Computed values

- (3-2-12) Ge3Ir2S3 surface in R-3: r2SCAN+rVV10 (remark: may be polar) surface energy 1.32 J/m2
- (10-10) Ta7LuO19 surface in P-6c2: r2SCAN surface energy 1.21 J/m2
- (10-14) lithium metavanadate surface in R3c: r2SCAN surface energy 0.77 J/m2
- (110) SnInAgSe4 surface in I-4: r2SCAN+rVV10 surface energy 0.63 J/m2
- (20-1) InSc2S4 surface in C2/m: r2SCAN surface energy 0.34 J/m2
- (100) HgLiAsS4 surface in I-4: r2SCAN+rVV10 surface energy 0.35 J/m2
- (0001) ScV2MoC3H surface in R3m: r2SCAN surface energy 2.23 J/m2
- (123) HgAg2GeTe4 surface in I-4: r2SCAN+rVV10 (remark: may be polar) surface energy 0.42 J/m2
- (010) Al2HgSiAs4 surface in Pmn21: r2SCAN surface energy 0.55 J/m2
- (111) yttrium disulfide surface in P4/nmm: r2SCAN+rVV10 surface energy 0.69 J/m2
- (031) Ti3LaCa2N6 surface in Pmmn: r2SCAN surface energy 1.31 J/m2
- (10-17) platinum diphosphide surface in R-3m: r2SCAN+D4 surface energy 1.37 J/m2